Within harmonic transition-state theory on rev-vdW-DF2, decomposition of surface-bound Ir(cyclo-CCHCHCHCH)(CO)2 to adsorbed Ir(CO)2 and adsorbed cyclo-CCHCHCHCH on iridium (111) (remark: this method missed its lab check on barriers) is found to have a log10 of the forward rate constant in s⁻¹ (200 °C) of 4.6, a log10 of the forward rate constant in s⁻¹ (300 °C) of 6.2, a log10 of the forward rate constant in s⁻¹ (400 °C) of 7.4 and a log10 of the backward rate constant in s⁻¹ (300 °C, per site at unit coverages) of 12.0.
Within harmonic transition-state theory on rev-vdW-DF2, CHCCHC* dissociation to 2 CHC* on Ru(10-11) (remark: this method missed its lab check on barriers) is found to have a log10 of the forward rate constant in s⁻¹ (200 °C) of 4.5, a log10 of the forward rate constant in s⁻¹ (300 °C) of 6.1, a log10 of the forward rate constant in s⁻¹ (400 °C) of 7.3 and a log10 of the backward rate constant in s⁻¹ (300 °C, per site at unit coverages) of 2.4.
Within harmonic transition-state theory on RPBE//rev-vdW-DF2, the reaction Mo(CH2CHCH2)Cp(CO)2* + H* → MoCp(CO)2* + CH3CHCH2* on Mo(111) (remark: the path may rise further; only an estimate, as no saddle converged) is found to have a log10 of the forward rate constant in s⁻¹ (200 °C, per site at unit coverages) of 4.8, a log10 of the forward rate constant in s⁻¹ (300 °C, per site at unit coverages) of 6.4, a log10 of the forward rate constant in s⁻¹ (400 °C, per site at unit coverages) of 7.5 and a log10 of the backward rate constant in s⁻¹ (300 °C, per site at unit coverages) of -4.3.
Within harmonic transition-state theory on r²SCAN+rVV10//rev-vdW-DF2, CH3C(CH)CH2(a) → CH3CCH2(a) + CH(a), TiN(100), N/Ti termination (remark: the same calculation in rev-vdW-DF2 missed its lab check on barriers) is found to have a log10 of the forward rate constant in s⁻¹ (200 °C) of -7.7, a log10 of the forward rate constant in s⁻¹ (300 °C) of -4.2, a log10 of the forward rate constant in s⁻¹ (400 °C) of -1.7 and a log10 of the backward rate constant in s⁻¹ (300 °C, per site at unit coverages) of 5.7.
Within harmonic transition-state theory on optB88-vdW//rev-vdW-DF2, the reaction hfac* → CHC(CF3)O* + CF3CO* on Rh(111) (hfac: hexafluoroacetylacetonate) (remark: the same calculation in rev-vdW-DF2 missed its lab check on barriers) is found to have a log10 of the forward rate constant in s⁻¹ (200 °C) of 5.8, a log10 of the forward rate constant in s⁻¹ (300 °C) of 7.2, a log10 of the forward rate constant in s⁻¹ (400 °C) of 8.2 and a log10 of the backward rate constant in s⁻¹ (300 °C, per site at unit coverages) of 6.0.
Within harmonic transition-state theory on optB88-vdW//rev-vdW-DF2, the reaction (Cp)* → CHCHCHCHCH* on Ni/Si-terminated NiSi(111) (remark: the same calculation in rev-vdW-DF2 missed its lab check on barriers) is found to have a log10 of the forward rate constant in s⁻¹ (200 °C) of -3.7, a log10 of the forward rate constant in s⁻¹ (300 °C) of -0.7, a log10 of the forward rate constant in s⁻¹ (400 °C) of 1.4 and a log10 of the backward rate constant in s⁻¹ (300 °C) of 2.3.